formula & space group & case & theory & mobility of electrons at 300 K by AMSET along the second-best axis [cm²/(V s)] & share of polar phonons in the pure crystal's scattering of electrons at 300 K [%] & rate at which polar phonons scatter electrons in the pure crystal at 300 K [per ps] & mobility with 10¹⁹ electrons per cm³ at 300 K by AMSET [cm²/(V s)] & conductivity with 10¹⁹ electrons per cm³ at 300 K by AMSET [S/cm] & peak power factor with electrons at 300 K by AMSET along the best axis [μW/(cm K²)] \\
\hline
CuIn3Se5 & P1 & temperature: 300, carriers: electrons, doping: 19 & DFT-r2SCAN & 642 & 97 & 23.5 & 545 & 873 & 7.3 \\
Ag3SbS4 & Pmn21 & temperature: 300, carriers: electrons, doping: 19 & DFT-r2SCAN & 394 & 90 & 24.9 & 337 & 540 & 6.4 \\